reaction of adsorbed AlH3 with adsorbed RhCl3 to form adsorbed AlH3Cl and RhCl2 on Rh(111) | rev-vdW-DF2 (remark: the barrier may be far too high, as the path may not begin at the reactant's lowest pose) | Rh-Cl distance in the transition state (breaking bond) 2.85 Å | Al-Cl distance in the transition state (forming bond) 3.09 Å | magnitude of the transition state's imaginary frequency (rigid slab) 89 cm-1 | net Bader charge on the adsorbate in the transition state -0.10 e | zero-point correction to the forward barrier -0.01 eV
amorphous InZnO_x (In/Zn = 1/3), In atom (with a share of the trapped electrons; neighbours O at 2.14, 2.20, 2.20, 2.23 and 2.31 Å; nearest metal Zn at 3.02 Å; 4.45 Å from the defect) at interstitial H (charge -1; as a hydroxyl; nearest metals Zn at 2.3 Å, Zn at 2.4 Å, In at 2.7 Å, Zn at 2.7 Å and Zn at 2.8 Å) | r2SCAN meta-GGA (remark: such values missed their lab check, which had only other elements; a learned potential made the glass; it may ionize in a larger cell; metals trap two of the electrons, and in HSE06 such forms are almost never as stable as charge +1) | quadrupole coupling C_Q of ¹¹⁵In -144 MHz | field-gradient asymmetry η 0.34
third transition state in the aqueous cleavage of the P-O bond of PO(OH)2-OSi(OH)3 (a cluster model of phosphosilicate glass) by HF with H3O⁺, 3 further explicit waters, etchant at 1 mol/L, its parts already together, associative path; at this point: P-O breaks and H transfer | B3LYP-D4/C-PCM | P-O distance (bond to the leaving group) 2.170 Å | magnitude of the imaginary frequency 206 cm-1
amorphous InZnO_x (In/Zn = 1/1), O atom (neighbours Zn at 2.02 Å (which has 4 O), In at 2.18 Å (6 O), In at 2.19 Å (5 O), In at 2.23 Å (6 O); 2.67 Å from the defect) at interstitial H (charge -1; as H on metal; nearest metals Zn at 1.7 Å, Zn at 1.8 Å, In at 2.2 Å, Zn at 3.3 Å and Zn at 3.3 Å) | LAK ΔSCF on r²SCAN geometries (remark: not checked against measurements; a learned potential made the glass; usually not the lowest form at this charge; includes a lasting rearrangement of the glass; without the cell's charged background, about 0.2 eV higher per unit of positive charge) | core-level O 1s binding-energy shift (relative to its element's mean in the defect-free film) -0.55 eV
SrCp2 adsorbed on hydroxylated α-Al2O3(0001), with 15.3 bridging OH per nm², intact molecule, surface coverage 0.73 nm^-2 | rev-vdW-DF2//r²SCAN+rVV10 (remark: not checked against measurements) | adsorption energy (negative if bound) -1.60 eV
dried amorphous SiO2, with strained, exposed Si and 1.4 free OH per nm², BCl3 adsorbed, 1.45 nm² cell | transition-state theory on ωB97M-V//r²SCAN+rVV10 (remark: not checked against measurements; one patch of a glass that a learned potential made; the slab has a lower form) | Arrhenius activation energy of molecular desorption (250 °C) 0.56 eV | log10 of the rate constant of molecular desorption in s⁻¹ (150 °C) 10.1 | log10 of the rate constant of molecular desorption in s⁻¹ (250 °C) 11.4 | log10 of the rate constant of molecular desorption in s⁻¹ (350 °C) 12.2 | log10 of the rate constant of molecular desorption in s⁻¹ (450 °C) 12.8
ordered Hf0.5Zr0.5O2 in Pc, no. 7, missing Zr atom (v_Zr), polar orthorhombic phase, Hf and Zr in alternate (001) planes, charge -1, spin 1/2, about C1 symmetry, nucleus: Hf with 7 O at 2.02 to 2.24 Å, 4.57 Å from the atom with the most spin | HSE06 hybrid DFT (remark: the state is in doubt) | net spin on the atom (in its Voronoi cell) 0.001 electrons
Mo/TiN(100) (single adatom, bare surface) | r²SCAN+rVV10 (remark: this method missed its lab check on metal adatoms; the program warned about an electronic state; functionals disagree on its spin) | adsorption energy from the free atom (negative if bound) -1.993 eV
the gas-phase dissociative ionization e⁻ + BMe(NEt2) → BMe + NEt2⁺ (rearranged) + 2 e⁻ | PBE0-D3(BJ)//ωB97X-D3(BJ) (remark: not checked against measurements) | thermochemical threshold energy at 0 K 9.45 eV
InGaZnO4 in the amorphous phase, O atom (bonded to 2 In and 1 Ga; 3.32 Å from the defect) at an O vacancy (charge 0; the missing O was bonded to 1 In, 2 Ga and 1 Zn; nearest metals Ga at 1.5 Å, Ga at 1.7 Å, Zn at 2.2 Å, In at 2.4 Å and Ga at 3.5 Å) | LAK on r²SCAN geometries (remark: such values missed their lab check; a learned potential made the glass; the sign means little, as η is near 1) | quadrupole coupling C_Q of ¹⁷O 3.86 MHz
CF adsorbed on a bare TiSi2 (C54) (001) slab, intact molecule, surface coverage 0.64 nm^-2 | optB88-vdW (remark: the thin slab distorts; the surface is metastable, as it has a lower form; at best metastable, as a reacted form is lower in r2SCAN+rVV10) | shortest bond from adsorbate C to surface Si 1.86 Å
amorphous In-Ga-Zn oxide (In:Ga:Zn = 3:1:1), Ga atom (with a share of the trapped electrons; neighbours O at 1.85, 1.85, 1.89 and 1.91 Å; nearest metal In at 2.95 Å; 2.2 Å from the defect) at an O vacancy (charge 0; the missing O was bonded to 3 In and 1 Ga; nearest metals In at 2.1 Å, In at 2.1 Å, Ga at 2.2 Å, In at 2.4 Å and In at 2.6 Å) | r2SCAN meta-GGA (remark: such values missed their lab check; a learned potential made the glass; it may ionize in a larger cell) | quadrupole coupling C_Q of ⁷¹Ga 27.6 MHz | field-gradient asymmetry η 0.56